Calculated properties

[r²SCAN+rVV10] F4̄3m BP(110) deposited on Fd3̄m C(110): minimum interfacial distance = 1.61 Å, interface dipole (ID) = -0.235 eV
[r²SCAN+rVV10] Pm-3m TiRu(111) on P-3m1 BaMg2Bi2(0001): minimum interfacial distance = 2.57 Å, interface dipole (ID) = 0.764 eV
[r²SCAN+rVV10] Fm3̄m MgSe(100) deposited on Fd3̄m Si(100): minimum interfacial distance = 2.72 Å, interface dipole (ID) = -1.21 eV
[r²SCAN+rVV10] R3̄c GaF₃(011̄2) deposited on P3₂21 SiO₂(101̄0): minimum interfacial distance = 1.63 Å
[r²SCAN+rVV10] P6₃/mmc Ta₄AlC₃(0001) deposited on Cmc2₁ Bi₂GeO₅(100): minimum interfacial distance = 2.04 Å, interface dipole (ID) = -0.985 eV
[r²SCAN+rVV10] C2/c Bi₂Ti₄O₁₁(100) deposited on Fd3̄m Si(100), lattice match 2: minimum interfacial distance = 1.67 Å, interface dipole (ID) = -1.05 eV
[r²SCAN+rVV10] Fm-3m HoAs(100) on Amm2 BaTiO3(100): minimum interfacial distance = 2.52 Å, interface dipole (ID) = -0.320 eV
[r²SCAN+rVV10] P6₃/mmc Cr₂AlC(0001) deposited on Aea2 Si₂CN₄(100): minimum interfacial distance = 1.99 Å, interface dipole (ID) = -0.0771 eV
[r²SCAN+rVV10] Fm3̄m PrH₂(110) deposited on Pnnm CaBr₂(110): minimum interfacial distance = 2.83 Å, interface dipole (ID) = -1.21 eV
[r²SCAN+rVV10] Im3̄m W(110) deposited on Pna2₁ MgGeN₂(010): minimum interfacial distance = 1.88 Å, interface dipole (ID) = 1.23 eV
[r²SCAN+rVV10] R3̄m PtCoO₂(011̄2) deposited on I4̄2d CdSiAs₂(101): minimum interfacial distance = 2.19 Å, interface dipole (ID) = 0.536 eV
[r²SCAN+rVV10] P6₃/mmc Tl(0001) deposited on R3̄c In₅Cl₉(101̄1): minimum interfacial distance = 3.25 Å, interface dipole (ID) = -0.203 eV
[r²SCAN+rVV10] Pm3̄m LaZn(110) deposited on Imma Zn₂SnO₄(001) [spinel (100)]: minimum interfacial distance = 2.27 Å, interface dipole (ID) = -0.456 eV
[r²SCAN+rVV10] Fm3̄m TiC(100) deposited on P4̄m2 InGaAs₂(100) [zincblende (110)], lattice match 3: minimum interfacial distance = 1.98 Å, interface dipole (ID) = 0.333 eV
[r²SCAN+rVV10] Pnnm CuSe₂(101) deposited on Pnma YCuS₂(100): minimum interfacial distance = 2.89 Å, interface dipole (ID) = -0.310 eV
[r²SCAN+rVV10] P6₃/mmc Be(101̄0) deposited on P6₃/mmc Mg₃BN₃(101̄0): minimum interfacial distance = 1.58 Å, interface dipole (ID) = 1.81 eV
[r²SCAN+rVV10] Im3̄m W(100) deposited on Fm3̄m Cs₂ZrCl₆(100): minimum interfacial distance = 2.73 Å, interface dipole (ID) = 1.72 eV
[r²SCAN+rVV10] Fm3̄m Ag(100) deposited on R3̄m CuAlO₂(011̄2): minimum interfacial distance = 2.64 Å, interface dipole (ID) = 0.522 eV
[r²SCAN+rVV10] Pm-3m Ba3SnO(100) on R-3 CaSnO3(10-14): minimum interfacial distance = 2.40 Å, interface dipole (ID) = -0.824 eV
[r²SCAN+rVV10] P213 CoSi(100) on P42/mnm MnO2(100): minimum interfacial distance = 1.66 Å, interface dipole (ID) = -2.49 eV
[r²SCAN+rVV10] P63/mmc Re(0001) on P63/mmc InSe(0001): minimum interfacial distance = 2.59 Å, interface dipole (ID) = 0.733 eV
[r²SCAN+rVV10] P6₃/mmc Ti₂InN(0001) deposited on P3̄m1 La₂O₃(0001): minimum interfacial distance = 2.09 Å, interface dipole (ID) = 2.97 eV
[r²SCAN+rVV10] Pm3̄m NiAl(110) deposited on Pmn2₁ Cu₂HgSiS₄(010): minimum interfacial distance = 2.26 Å, interface dipole (ID) = 0.131 eV
[r²SCAN+rVV10] P3̄1c Ti₃O(101̄1) deposited on P4/mbm RbAlF₄(001): minimum interfacial distance = 1.88 Å, interface dipole (ID) = 4.11 eV